## K2SrCd2O4 (C2/m)
MACE-MPA-0 (machine-learned potential) results
polycrystalline shear modulus in the Voigt-Reuss-Hill approximation: 23.71 GPa
Young's modulus (Voigt–Reuss–Hill average): 60.09 GPa
isotropic Poisson ratio (VRH): 0.267
v_L (polycrystal): 4.202 km/s
v_t (polycrystal): 2.369 km/s
Debye temperature (elastic): 289.8 K

## BaUTe4 (C2/m)
MACE-MPA-0 (machine-learned potential) results
heat of formation: -0.97 eV atom⁻¹

## IrCuZn6 (Pmm2)
DFT-LDA results
D(E) averaged from about 0.4 eV below to about 0.4 eV above E_F: 0.291 states/eV per atom

## Ca2BiAs (P4/mmm), (110)-oriented surface, 12.5 Å slab
HLE17 results
workfunction: 4.10 eV